A Ga atom (bonded to 4 O at 1.79 to 1.90 Å) (the higher in coupling of 2 such) in a-InGaZnO4 at a low density of 5.24 g/cm³ (pristine, quenched model 3) was studied in LAK on r2SCAN geometries (remark: such values missed their lab check; a learned potential made the glass), where its quadrupole coupling C_Q of ⁷¹Ga equals 15.2 MHz.